DFT results

Within the RPA on the bulk modulus (on r²SCAN's orbitals), Sc6SiS5 [C2/m] is found to have a B0 (RPA) of 98.5 GPa.